Computed values

Within DFT-r2SCAN, Ag2 Au4 Ba1 (I4/mmm) is found to have a mean interband ε″ (800–2500 nm) of 19.